Task: estimate the DFT-r2SCAN result for indium interstitial migration in RuSi in Pm-3m, #221.
Answer: magnetic moment of In in the lowest-energy state 0 Bohr magnetons, defect-induced volume change upon relaxation, lowest-energy state 31.9 Å³, shortest In-Ru distance in the lowest-energy state 2.65 Å and shortest In-Si distance in the lowest-energy state 2.75 Å

Q: What does DFT-r2SCAN give for a pair of substitutional In and Mn atoms on the Ag sublattice of Ag in Fm-3m, #225 (108-site supercell, pair separation 4.11 Å, lattice-site separation 4.11 Å, 4 common host neighbors)?
A: The In magnetic moment is 0.00 Bohr magnetons and the Mn magnetic moment is 4.31 Bohr magnetons.

Q: What does DFT-r2SCAN give for indium incorporated on the vanadium sublattice in V<sub>2</sub>AlC in P6<sub>3</sub>/mmc, #194?
A: The In magnetic moment is 0 Bohr magnetons, the relaxation volume ΔV<sub>rel</sub> is 9.7 Å³, the shortest indium-carbon distance is 2.33 Å, the shortest indium-aluminum distance is 2.66 Å and the shortest indium-vanadium distance is 2.91 Å.